First-principles data

1. NbB [Fm-3m]: PBEsol N(E) within ~0.4 eV of E_F 0.222 states/eV per atom
2. IrSrSi2Ge [Fmm2, No. 42]: PBEsol N(E) within ~0.4 eV of E_F 0.369 states/eV per atom, formation energy referenced to the I4mm phases of SrIrGe3 and SrIrSi3 -7.195 meV per atom